According to MACE-MPA-0 (machine-learned potential), MgCd2ZnS4 (R3m) has a volume per atom of 24.0 Å3/atom.

At the HISS level, ZrPdLi (Fmm2) shows a theoretical electronic band gap of 0.00 eV.

According to PET-MAD-S 1.6 (machine-learned potential), InBN₂ (P4̄m2) has a wavenumber of the lowest-lying optical phonon at the Brillouin zone centre (negative if imaginary) of 243.3 1/cm.

At the MACE-MPA-0 (machine-learned potential) level, Hg5MgS4Te2 (P3m1) shows a C44 of 11.94 GPa, a ν_VRH of 0.352, a v_L (polycrystal) of 2.992 km/s, a transverse elastic wave velocity in the polycrystal of 1.431 km/s and a θ_D from the mean sound velocity of 155.0 K.

At the DFT (PBEsol) level, Ca₂Mn₃As₂O₂ (I4̄m2) shows a C13 of 34.64 GPa, a C33 of 102.8 GPa, a C44 of 53.61 GPa, a maximum atom-resolved spin moment of 3.200 Bohr magnetons, a ν_VRH of 0.183 and a v_L (polycrystal) of 5.221 km/s.

At the DFT (r2SCAN) level, In₃GaP₂Sb₂ (R3m) (+2.4% biaxial strain in the (0001) plane) shows a lattice strain perpendicular to the (0001) planes of -1.224 %.

At the r2SCAN+rVV10 level, TaMnCrS₆ (Cm) shows an E_f of -1.06 eV per atom.

According to rVV10, H-phase Ti₂AlN (+1% uniaxial strain along [1-100]) has a near-Fermi-level density of states (DOS, window half-width ≈ 0.2 eV) of 0.481 states/eV per atom.

According to DFT (PBEsol), LaCuZnGa₂ (I4̄m2) has a volume per atom of 18.4 Å3/atom.

According to DFT (PBEsol), CaAg3B (P-6m2) has a wavenumber of the lowest-lying optical phonon at the Brillouin zone centre (negative if imaginary) of 61.29 1/cm.

According to DFT (r2SCAN), AlGa₂NAs₂ (Imm2) has an a of 3.705 angstrom, a cell length b of 3.778 angstrom, a cell length c of 15.46 angstrom, a mass per unit volume of 5.067 g/cm3, a ⟨d_NN⟩ of 2.216 angstrom and a shortest bond length from Al to its first coordination sphere of 2.018 angstrom.

At the DFT-LDA level, CuHg2AlS4 (I-42m) shows a directional harmonic mean hole mass ⟨1/m_h*⟩⁻¹ of 0.175 m0.

At the MS-PBEl level, MoCo₂Al₃ (P4/mmm) shows an E_f of -0.43 eV per atom.

According to DFT-LDA, ordered SnSe₀.₅Te₀.₅ (Pmmn) has a volume per atom of 28.7 Å3/atom.

According to DFT (PBEsol), Hg₂AgAlTe₄ (I4̄2m) has a bulk modulus B of 46 GPa.

At the MACE-MPA-0 (machine-learned potential) level, Ba₂OTe (P4/nmm) shows an E_f of -2.24 eV per atom.